Computed values

SrCa2Ga4 (Immm) by r²SCAN -> density of states within about 0.2 eV of the Fermi level 0.542 states/eV per atom
Ca3PdGa3Ge2 (P-62m, hexagonal), biaxially strained by +3% in the (0001) plane, cell otherwise fixed by r²SCAN -> density of states within about 0.2 eV of the Fermi level 0.307 states/eV per atom, energy relative to the unstrained cell 15.19 meV/atom, mean in-plane stress, positive in tension 3.869 GPa
Fe6Si (R-3m, rhombohedral) by r²SCAN -> density of states within about 0.2 eV of the Fermi level 0.619 states/eV per atom, spin polarisation near the Fermi level -37.36 %, largest spin moment on one atom 2.554 μB
MnNF (Pmn21, orthorhombic), 4 GPa by DFT-LDA -> density of states within about 0.2 eV of the Fermi level 0.495 states/eV per atom, largest spin moment on one atom 1.780 μB
InAl3N2As2 (Cm, monoclinic), 3 GPa by vdW-DF-cx -> density of states within about 0.2 eV of the Fermi level 0.057 states/eV per atom
SrPdCoAl5 (Imm2, orthorhombic) by GGA-PBEsol -> density of states within about 0.2 eV of the Fermi level 0.484 states/eV per atom, shear modulus (Hill average) 43.90 GPa, Young's modulus (Hill average) 111.4 GPa, Poisson's ratio (Hill average) 0.269, longitudinal speed of sound in a polycrystal 5.555 km/s, transverse speed of sound in a polycrystal 3.124 km/s
Ru3Mo4 (I4/mmm, tetragonal) by DFT-LDA -> density of states within about 0.2 eV of the Fermi level 1.270 states/eV per atom
TaMo8 (I4/mmm, tetragonal), +1% (100) biaxial strain by r²SCAN -> density of states within about 0.2 eV of the Fermi level 0.522 states/eV per atom, energy relative to the unstrained cell 4.731 meV/atom, mean in-plane stress, positive in tension 5.037 GPa